Simulation summary

We ran HSE06 on rhombohedral CuAg2Sn3Sb3 in R3 (remark: doubtful: it includes the strain energy of another functional's geometry) and found that its formation energy referenced to the P3m1 phases of CuSnSb and AgSnSb is 18.6 meV/atom.